DFT results

Bi3SbTe6 (R-3m, No. 166), substitutional carbon on the tellurium site, ordered alloy, 3-fold Bi-coordinated 6c site, mean host bond length 3.07 Å by r²SCAN+rVV10 (remark: this charge state isn't settled) → distance from the C atom to its nearest neighbour, Te (charge +2) 2.13 Å, displacement of the C atom from the lattice site (charge +2) 0.78 Å, distance from the C atom to its nearest neighbour, Bi (charge -1) 2.32 Å, displacement of the C atom from the lattice site (charge -1) 0.99 Å, distance from the C atom to its nearest neighbour, Bi (charge -2) 2.25 Å, displacement of the C atom from the lattice site (charge -2) 0.74 Å